Simulation summary

Mg<sub>2</sub>Cd<sub>2</sub>S<sub>3</sub>Se (R3m) was studied in HSE06, where its computed smallest direct gap equals 2.260 eV.
Sc<sub>4</sub>Zr<sub>2</sub>Al<sub>2</sub>ON (I4/mmm) was studied in r²SCAN, where its formation energy equals -1.32 eV/atom.